When a surface Ru atom (bonded to H and 9 Ru, and to Si of the adsorbate; 1.1 Å below the adsorbate-free surface's top heavy atom) beside reacted SiH3(NEt2) (split into C4H11NSi (on O and Ru) and 2 × H (on Ru)) on O-precovered Ru(0001) (0.25 ML, hcp sites, 2×2) (coverage 0.99 per nm²) is calculated with r2SCAN+rVV10 (remark: other products may be lower), the bond length Ru-H is 1.63 Å, the shortest bond length Ru-Ru is 2.64 Å, the longest bond length Ru-Ru is 2.74 Å and the bond length Ru-Si (to the adsorbate) is 2.41 Å.